ruarsite (RuAsS) (P21/c): theory against experiment

Band gap: calculated: QSGW 1.35 eV; HSE06+D3 1.63 eV; G0W0 with spin-orbit coupling 1.33 eV; rev-vdW-DF2 0.94 eV; GW (G₀W₀@r²SCAN) 1.33 eV; DFT-LDA 1.00 eV; HSE06 hybrid DFT 1.57 eV; r2SCAN meta-GGA 1.02 eV; PW91 0.98 eV; optB88-vdW 0.89 eV; mTASK 1.12 eV; DFT (PBEsol) 0.98 eV; revPBE 0.97 eV; r²SCAN+rVV10 1.03 eV | measured: 1.2 eV (optical gap, arsenopyrite type, 298 K, approximate, diffuse reflectance)
Density: calculated: HSE06 hybrid DFT 7.24 g/cm³; r²SCAN+rVV10 7.15 g/cm³; HSE06+D3 7.48 g/cm³; r2SCAN meta-GGA 7.09 g/cm³; DFT (PBEsol) 7.233 g/cm³ | measured: 7.08 g/cm³ (arsenopyrite type, 298 K, X-ray density)